Calculated properties

## K2ZrS3 (space group P21/m)
rev-vdW-DF2 results
E<sub>form</sub>: -1.59 eV atom⁻¹